DFT results

Q: What does r²SCAN+rVV10 give for Y$_5$AsTe$_4$ (space group I4/mmm)?
A: The electron occupation of the 4d subshell per yttrium atom is 2.2, the electron occupation of the 4s subshell per arsenic atom is 1.5, the occupied As 4s band center relative to the Fermi level is -11.35 eV, the electron occupation of the 4p subshell per arsenic atom is 4.0, the occupied As 4p band center relative to the Fermi level is -3.30 eV and the electron occupation of the 5s subshell per tellurium atom is 1.6.

Q: What does r2SCAN meta-GGA give for Na$_7$NbP$_4$ (space group Pmn2$_1$)?
A: The E$_{hull}$ is 0.0 meV/atom, the cohesive energy (E$_{coh}$) is 2.92 eV per atom and the mass per unit volume is 2.36 g/cc.

Task: estimate the r2SCAN meta-GGA result for CePdGe (space group P63/mmc).
Answer: magnetization M 0.0 Bohr magnetons per atom

Q: What does r²SCAN+rVV10 give for K$_2$BaCdBiSb (space group Pmc2$_1$)?
A: The formation energy is -0.8 eV per atom.